{"compound": "lanthanum yttrium oxide (LaYO3)", "space_group": "P3m1", "system": "at 7.5 gigapascals", "method": "DFT (PBEsol)", "static dielectric constant": 18.6, "observed": "LaYO3 (Pnma): static permittivity 29 (film, La2O3 and Y2O3 combined 1:1)"}
{"compound": "silver metaphosphate (AgPO3)", "space_group": "R3m", "method": "DFT (PBE)", "static dielectric constant": 11.5}
{"compound": "rutile titania", "space_group": "P42/mnm", "system": "under biaxial strain of -0.5% in the (001) plane", "method": "DFT (r2SCAN)", "static dielectric constant": 349.7, "observed": "unstrained TiO2 (rutile, P42/mnm): static permittivity 100 (298 K)"}
{"compound": "w-BN", "space_group": "P63mc", "method": "PBEsol+D3(BJ)", "static dielectric constant": 6.8, "observed": "BN (phase not stated): static permittivity 7.1"}
{"compound": "aluminum monoxycarbide (Al2CO)", "space_group": "P-6m2", "method": "DFT (PBEsol)", "static dielectric constant": 14.9}
{"compound": "ordered Al0.75In0.25As", "space_group": "P-43m", "system": "uniaxial ε_[110] = +1%, ε⊥ = 0", "method": "DFT (PBE)", "remark": "doubtful", "static dielectric constant": 13.3}
{"compound": "ordered Sn0.125Si0.875C", "space_group": "Pm", "method": "DFT (r2SCAN)", "static dielectric constant": 10.4}
{"compound": "cubic elpasolite cesium sodium yttrium fluoride", "method": "DFT (PBEsol)", "static dielectric constant": 9.0}
{"compound": "LaH2F", "space_group": "P6/mmm", "system": "-2% uniaxial strain along [11-20]", "method": "DFT (PBEsol)", "static dielectric constant": 14.6}
{"compound": "tetragonal SrSnO3", "space_group": "I4/mcm", "method": "DFT (PBE)", "static dielectric constant": 21.7, "observed": "SrSnO3 (Pnma): static permittivity 12 (ceramic)"}
{"compound": "WSTe", "space_group": "R3m", "system": "at 1 gigapascals", "method": "PBE+D3(BJ)", "static dielectric constant": 16.3}
{"compound": "ZnTe", "space_group": "F-43m", "method": "DFT (PBE)", "remark": "doubtful", "static dielectric constant": 12.2, "observed": "static permittivity 10.4 (cubic, 300 K)"}
{"compound": "Mg4HfSiO8", "space_group": "F-43m", "method": "DFT (PBEsol)", "static dielectric constant": 9.4}
{"compound": "NaMgBO3", "space_group": "C2/c", "system": "+1% uniaxial strain along [100], other dimensions held", "method": "DFT (PBE)", "static dielectric constant": 9.1}
{"compound": "bismuth scandate (BiScO3)", "space_group": "R3m", "system": "at 5 gigapascals", "method": "DFT (PBEsol)", "static dielectric constant": 19.6}
{"compound": "zinc-blende ZnSe", "space_group": "F-43m", "system": "-2% biaxial strain in the (001) plane", "method": "DFT (PBEsol)", "remark": "doubtful", "static dielectric constant": 10.1, "observed": "unstrained ZnSe (F-43m): static permittivity 9.2 (300 K)"}
{"compound": "cubic zinc sulphide", "system": "under biaxial strain of +2% in the (001) plane", "method": "DFT-LDA", "static dielectric constant": 9.0, "observed": "unstrained ZnS (sphalerite, F-43m): static permittivity 8.3 (at 10^12 Hz)"}
{"compound": "ordered Sn0.75Si0.25O2", "space_group": "P2", "system": "with the lattice vectors of Sn3GeO8", "method": "DFT (PBEsol)", "remark": "doubtful", "static dielectric constant": 14.8}
{"compound": "ordered Ga0.5Al0.5N", "space_group": "P3m1", "system": "under biaxial strain of +2.25% in the (0001) plane", "method": "DFT (PBE)", "static dielectric constant": 10.2}
{"compound": "cadmium thiogallate (CdGa2S4)", "space_group": "Fd-3m", "system": "with the lattice vectors of CdIn2S4", "method": "DFT (PBEsol)", "remark": "doubtful", "static dielectric constant": 23.1, "observed": "unstrained CdGa2S4 (I-4): static permittivity 12.3 (in the basal plane, 300 K)"}
{"compound": "zinc-blende aluminum arsenide", "space_group": "F-43m", "system": "at 2 gigapascals", "method": "DFT (PBEsol)", "static dielectric constant": 11.3, "observed": "AlAs (F-43m) at ambient pressure: static permittivity 10.06 (300 K)"}
{"compound": "rock-salt RbF", "space_group": "Fm-3m", "method": "DFT (PBE)", "static dielectric constant": 7.2, "observed": "static permittivity 6.5 (NaCl structure, 300 K)"}
{"compound": "CdI2-type magnesium iodide", "system": "strained +1.12% in shear between [1-100] and [11-20]", "method": "PBE+D3(BJ)", "static dielectric constant": 7.5}
{"compound": "CsCl", "space_group": "Pm-3m", "system": "-3% biaxial strain in the (110) plane", "method": "DFT (PBE)", "static dielectric constant": 9.2, "observed": "unstrained CsCl (Pm-3m): static permittivity 7.2 (infrared reflectivity oscillator fit)"}